With r2SCAN+rVV10 shifted to the HSE06 gap, we obtain for NaTlGa₂Cl₈ (R3̄) a refractive index at 589 nm (across c) of 1.80 and a refractive index at 589 nm (along c) of 1.79.
Calculations on RbTlWS₄ (P2₁/m) with r2SCAN+rVV10 shifted to the HSE06 gap yield a refractive index at 589 nm (at 3° from a) of 2.49, a refractive index at 589 nm (nearly perpendicular to the ab plane) of 2.55 and a refractive index at 589 nm (along b) of 2.56.